1. Sc/Nb co-doped orthorhombic Pbcn HfO2 with 3.12% Sc and 3.12% Nb on the cation sites, zero stress, one Hf30ScNbO64 special quasirandom structure (SQS): HSE06 on r2SCAN+rVV10 geometries (remark: not checked against measurements) calculated band gap (counting any defect levels) 5.20 eV
2. Si:HfO2, tetragonal P42/nmc, 3.12% cation-site substitution with 3.12% O-site vacancies that are not charge-compensated, zero stress, one Hf31SiO62 special quasirandom structure (SQS): HSE06 hybrid DFT (remark: not checked against measurements; the tetragonal cell is distorted, and is tetragonal only on average) calculated band gap (counting any defect levels) 2.51 eV
3. an NbOI2-type monolayer of NbOBr2, at +2% biaxial strain, relaxed from a polar start: DFT-LDA (remark: not checked against measurements) calculated band gap 0.76 eV
4. Al,Ga-codoped m-ZrO2 (P21/c), 3.12% Al and 3.12% Ga per cation site, compensating V_O on 1.56% of O sites, zero stress, one Zr30AlGaO63 special quasirandom structure (SQS): HSE06 hybrid DFT (remark: not checked against measurements) calculated band gap (counting any defect levels) 5.30 eV